DFT results

r2SCAN+U+rVV10 gives KMn2SnBr8 [P-3] a hole effective density of states (Nv) at room temperature of 6.5e+20 per cm³, an energy separation to the next valence band of the same spin of 0.72 eV and an absolute energy difference between the majority- and minority-spin VBMs of 0.49 eV.
r²SCAN gives GdMo2SbO9 [C2/c] a hole effective density of states (Nv) at room temperature of 6.4e+20 per cm³, an energy separation to the next valence band of the same spin of 0.00 eV and an absolute energy difference between the majority- and minority-spin VBMs of 0.00 eV.
r2SCAN+rVV10 predicts that Tl2PuO2Cl4 [C2/m] has a hole effective density of states (Nv) at room temperature of 1.4e+20 per cm³, an energy separation to the next valence band of the same spin of 0.00 eV and an absolute energy difference between the majority- and minority-spin VBMs of 0.03 eV.
r²SCAN predicts that LaCm(PO4)2 [I-4m2] has a hole effective density of states (Nv) at room temperature of 1e+21 per cm³, an energy separation to the next valence band of the same spin of 0.00 eV and an absolute energy difference between the majority- and minority-spin VBMs of 0.43 eV.
r2SCAN+rVV10 gives Cs2Pa2S5 [Cmce] a hole effective density of states (Nv) at room temperature of 1.2e+20 per cm³, an energy separation to the next valence band of the same spin of 0.11 eV and an absolute energy difference between the majority- and minority-spin VBMs of 1.69 eV.
r²SCAN predicts that RbUPuO6 [C2/m] has a hole effective density of states (Nv) at room temperature of 2.7e+20 per cm³, an energy separation to the next valence band of the same spin of 0.00 eV and an absolute energy difference between the majority- and minority-spin VBMs of 0.86 eV.
r²SCAN gives Cs4NaPu3O12 [Im-3m] a hole effective density of states (Nv) at room temperature of 1.5e+20 per cm³, an energy separation to the next valence band of the same spin of 0.11 eV and an absolute energy difference between the majority- and minority-spin VBMs of 0.65 eV.
r²SCAN gives TbCuB5O10 [Ibam] a hole effective density of states (Nv) at room temperature of 2.3e+20 per cm³, an energy separation to the next valence band of the same spin of 0.05 eV and an absolute energy difference between the majority- and minority-spin VBMs of 0.17 eV.
r2SCAN+rVV10 predicts that Rb4VS4 [P4_2/nmc] has a hole effective density of states (Nv) at room temperature of 2.2e+20 per cm³, an energy separation to the next valence band of the same spin of 0.00 eV and an absolute energy difference between the majority- and minority-spin VBMs of 1.56 eV.
r²SCAN predicts that Na4LiPu3O12 [Im-3m] has a hole effective density of states (Nv) at room temperature of 2e+20 per cm³, an energy separation to the next valence band of the same spin of 0.00 eV and an absolute energy difference between the majority- and minority-spin VBMs of 1.08 eV.
r2SCAN+U gives Ni2Mn3W(PO4)6 [P1] a hole effective density of states (Nv) at room temperature of 6.6e+20 per cm³, an energy separation to the next valence band of the same spin of 0.05 eV and an absolute energy difference between the majority- and minority-spin VBMs of 1.69 eV.
r²SCAN gives LiCuPu2O2Se2 [P-4m2] a hole effective density of states (Nv) at room temperature of 4.6e+20 per cm³, an energy separation to the next valence band of the same spin of 0.00 eV and an absolute energy difference between the majority- and minority-spin VBMs of 1.01 eV.
r²SCAN gives K3SrPu2O9 [Cm] a hole effective density of states (Nv) at room temperature of 8.4e+20 per cm³, an energy separation to the next valence band of the same spin of 0.83 eV and an absolute energy difference between the majority- and minority-spin VBMs of 1.14 eV.
r2SCAN+U gives NaCrSnF6 [P-31c] a hole effective density of states (Nv) at room temperature of 5.6e+19 per cm³, an energy separation to the next valence band of the same spin of 0.36 eV and an absolute energy difference between the majority- and minority-spin VBMs of 0.36 eV.
r2SCAN+U+rVV10 gives Tl2MoOF5 [I4mm] a hole effective density of states (Nv) at room temperature of 1.4e+21 per cm³, an energy separation to the next valence band of the same spin of 1.08 eV and an absolute energy difference between the majority- and minority-spin VBMs of 1.09 eV.
r2SCAN+U+rVV10 predicts that Rb3Cd2CrCl9 [C2/m] has a hole effective density of states (Nv) at room temperature of 2.7e+19 per cm³, an energy separation to the next valence band of the same spin of 1.20 eV and an absolute energy difference between the majority- and minority-spin VBMs of 2.36 eV.